DFT results

Formula, Functional, Remark, Result
a single Mo adatom on two layers of pseudomorphic Ru on Cu(111), r2SCAN+rVV10, "not checked against measurements; the adatom is partly embedded, or the surface buckles under it; probably depends on the cell's size; the slab's magnetism may be an artefact; the added element's arrangement is assumed", hopping diffusion barrier in the easiest direction 0.588 eV; barrier for exchange with a surface atom 1.204 eV
lone Rh adatom on an Ge-doped Rh(111) surface (1/4 of top-layer sites substituted), GGA-PBEsol, not checked against measurements; the added element's arrangement is assumed, hopping diffusion barrier in the easiest direction 0.637 eV; barrier for exchange with a surface atom 1.121 eV
a single Ru adatom on Ta(110) with Al in a quarter of its top layer, r2SCAN+rVV10, not checked against measurements; the added element's arrangement is assumed, hopping diffusion barrier in the easiest direction 1.165 eV; barrier for exchange with a surface atom 1.351 eV
lone Ru adatom on an W-doped Ru(0001) surface (1/4 of top-layer sites substituted), GGA-PBEsol, not checked against measurements; the added element's arrangement is assumed, hopping diffusion barrier in the easiest direction 0.638 eV
"isolated C adatom on the clean, Ti-terminated TiN(111) surface", RPBE, the same calculation in r2SCAN+rVV10 missed its lab check on barriers; the program warned about an electronic state; the slab's magnetism may be an artefact, hopping diffusion barrier in the easiest direction 0.923 eV
single Cu adatom on the W(110) surface alloy with 25 at.% Ag in the outermost layer, r2SCAN+rVV10, not checked against measurements; the added element's arrangement is assumed, hopping diffusion barrier in the easiest direction 0.681 eV; barrier for exchange with a surface atom 0.500 eV
a single Pt adatom on bare GaN(10-10), HSE06//r2SCAN+rVV10, the same calculation in r2SCAN+rVV10 missed its lab check on barriers, hopping diffusion barrier in the easiest direction 0.923 eV; hopping diffusion barrier in the second easiest direction 1.683 eV
"lone Ag atom adsorbed on Cl-covered Si(100)-2×1 (two Cl per dimer, one on each Si atom)", HSE06//r2SCAN+rVV10, the same calculation in r2SCAN+rVV10 missed its lab check on barriers; may depend on the cell and k-mesh, hopping diffusion barrier in the easiest direction 0.217 eV; hopping diffusion barrier in the second easiest direction 0.538 eV